Calculated properties

Compound & Space group & Theory & Result \\
\hline
RbGd2CuSeS3 & Cmcm & r2SCAN & largest spin moment within a sphere 6.96 μB; best other order less best altermagnet -3.4 meV per magnetic atom \\
CrBa2Se4 & Pnma, no. 62 & r²SCAN+rVV10 & other spins edge below the valence band top 0.67 eV; other spins edge above the conduction band bottom 0.85 eV \\
InCuY2Se4 & Cmcm, no. 63 & r²SCAN+rVV10 & elastic constant (C44) 18.8 GPa; elastic constant (C55) 26.5 GPa; elastic constant (C66) 41.4 GPa \\
C14H10IN & Cc, no. 9 & r²SCAN+rVV10 & quadrupole coupling size (I) 1967 MHz; highest NQR line (I) 589 MHz \\